DFT results

crystal	symmetry	case	method	remark	result	expt.
zinc blende aluminium antimonide	-	-	GGA-PBE	-	νH 0.255; Vickers hardness (empirical model) 4.371 GPa; longitudinal wave velocity of the polycrystalline aggregate 4.633 km/s; shear sound speed (polycrystalline) 2.659 km/s; Debye temperature (elastic) 282.5 K	Poisson's ratio = 0.33 (zincblende), Knoop hardness = 4 GPa, longitudinal speed of sound = 4.85 km/s (298 K), transverse speed of sound = 2.84 km/s, Debye temperature = 292 K (referred to 0 K)
Li1 Na1 O6 Ta2	R3	-	GGA-PBE	-	static dielectric constant 49.9	-
As3 Ga1 In2	I-4m2	-	r²SCAN	-	mean atomic volume 26.5 Å3/atom	-
Al3 Sn3 Zr10	P-62m	-	GGA-PBE	-	mean atomic volume 22.0 Å3/atom	-
MoP2	C2/m	-	WC	-	density of states N(E) averaged over approximately EF ± 0.2 eV 0.225 states/eV per atom	-
ordered ZnS0.2Te0.8	R3m	-	GGA-PBEsol	doubtful: it includes the strain energy of another functional's geometry	formation energy per atom -0.42 eV per atom	-
HfGeSi4N8	F-43m	-	GGA-PBEsol	-	electron band mass 0.31 m0	-
Zn4OSe3	R3m	-	MACE-MPA-0+D3(BJ) (machine-learned potential)	without LO-TO splitting	highest optical phonon frequency at Γ 495 cm-1	-
CdZnSe2	P3m1	-	WC	-	minimum optical phonon frequency ω_min at the Γ point (imaginary modes negative) 31.91 cm-1	-
Co1 Fe3 Ni1 Pd1	Cm	-1.2% uniaxial strain along [001]	GGA-PBEsol	-	total magnetic moment per atom 1.73 μB/atom	-
ordered Cd0.5Zn0.5S	P3m1	on the lattice of CdZnSe2	GGA-PBEsol	-	elastic constant C33 79.31 GPa; elastic constant C44 21.11 GPa	-
Ge3Si	P-6m2	+1% uniaxial strain along [0001]	GGA-PBEsol	-	unit cell dimension a 3.961 Å; c-axis lattice parameter 13.14 Å; ρ 4.576 g/cc; ⟨dNN⟩ 2.423 Å; distance from silicon to the closest atom in its first coordination shell 2.385 Å; distance from Si to its farthest first-shell neighbor 2.425 Å	-